Computed values

When gaseous GaMeF2 (name: difluoro(methyl)gallium) is calculated with binary-encounter-Bethe (BEB) theory on G0W0 levels//ωB97X-D3(BJ) (remark: not checked against measurements), the electron-impact ionization rate coefficient (Maxwellian electrons, kT = 2 eV) is 4.5e-17 m³/s, the electron-impact ionization rate coefficient (Maxwellian electrons, kT = 3 eV) is 6.1e-16 m³/s, the electron-impact ionization rate coefficient (Maxwellian electrons, kT = 5 eV) is 5.9e-15 m³/s and the electron-impact ionization rate coefficient (Maxwellian electrons, kT = 10 eV) is 4e-14 m³/s.
We ran r2SCAN+rVV10//rev-vdW-DF2 on dissociation of adsorbed Si3H8 into SiH3SiHSiH3* and H* on Si-terminated CoSi2(111) bearing 1.3 ⁱPr-amd per nm² (1.49 nm² cell, iPr-amd: N,N'-diisopropylacetamidinate) (remark: the same calculation in rev-vdW-DF2 missed its lab check on clean surfaces' barriers) and found that its activation barrier from the adsorbed reactant is 0.53 eV and its energy of the transition state relative to the gas-phase reactant is 0.14 eV.
When the reaction Mo((CH3)3CN)2Cl2* → Mo((CH3)3CN)2Cl* + Cl* on Mo(110) precovered with 9.1 NH per nm² (1.75 nm² cell) is calculated with harmonic transition-state theory on RPBE//rev-vdW-DF2 (remark: the layer rearranges into a higher form than its reference, and a lower one may exist; the layer has a lower arrangement that the search missed; the barrier may be far too high, as the path may not begin at the reactant's lowest pose; no saddle was found on the path; may be too fast, as any rise to the separated fragments isn't counted; the reactant is unbound in this method, so this means little), the log10 of the forward rate constant in s⁻¹ (200 °C) is 10.6, the log10 of the forward rate constant in s⁻¹ (300 °C) is 11.2 and the log10 of the forward rate constant in s⁻¹ (400 °C) is 11.6.
We ran r2SCAN-D4//ωB97X-D3(BJ) on the pre-reactive complex in the gas-phase reaction of Ti(CH3)Cl3 with CH3CH(CH3)OH forming Ti(CH3CH(CH3)O)Cl3 and CH4 (spin-zero state) (remark: not checked against measurements) and found that its enthalpy at 298 K relative to the separated reactants is -49.1 kJ/mol.
When an ordered monolayer of the alkyne C20H38 (Si-H* + R-C≡CH → Si-CH=CHR*, R = octadecyl) on Si(110), with one H on each top Si atom (4.79 molecules per nm², 2 per cell) is calculated with r2SCAN+rVV10 on rev-vdW-DF2 geometries (remark: not checked against measurements), the reaction energy per molecule (from the uncoated surface and the gas, negative if favourable) is -3.56 eV.
We ran HSE06-D3(BJ)//r2SCAN+rVV10 on the etch step *Ga + *NH2 + HF(g) + HF(g) → *Ga-F + HF(g) + NH3(g) (HF turning NH2 into NH3, with a second HF as the proton's relay) on slab of GaN(0001) passivated with NH2 on ¾ of its uppermost Ga atoms and NH3 on the remaining ¼ (1.05 nm^2 surface supercell) (remark: not checked against measurements; the polar slab has an unscreened field) and found that its reaction energy (from the separated reactants to the separated products) is -1.15 eV, its reaction energy (from the separated reactants to the separated products, at the best site found) is -1.15 eV and its reaction energy (from the separated reactants to the adsorbed products, before desorption) is -0.45 eV.
We ran LAK on r2SCAN geometries on a Zn atom (bonded to 4 O; 3.56 Å from the defect) at an O vacancy holding two H (charge 0; as two H on metals; the missing O was bonded to 2 Ga and 1 Zn; nearest metals Ga at 1.7 Å, Ga at 1.9 Å, Zn at 2.0 Å, Zn at 3.0 Å and Ga at 3.1 Å) in amorphous Ga-Zn oxide (Ga:Zn = 2:1) (remark: such values missed their lab check; a learned potential made the glass) and found that its quadrupole coupling C_Q of ⁶⁷Zn is -23.1 MHz.
We ran transition-state theory on r2SCAN+rVV10 on a lone Mo adatom on 1.5% biaxially compressed Al(111) (remark: not checked against measurements; a lower site may have been missed; functionals disagree on its spin; only a scale, as the barrier is under 3 kT) and found that its rate per path of hopping in the easiest direction (100 °C) is 1.7e+11 s⁻¹, its rate per path of hopping in the easiest direction (250 °C) is 4e+11 s⁻¹ and its rate per path of hopping in the easiest direction (400 °C) is 6.4e+11 s⁻¹.